Calculated properties

formula & symmetry & case & functional & lowest Γ-point phonon frequency excluding acoustic modes (imaginary reported as negative) [cm^-1] \\
\hline
MgHgTe$_2$ & P-4m2, tetragonal & (001) plane strained biaxially by -0.5% & BLYP & 28.28 \\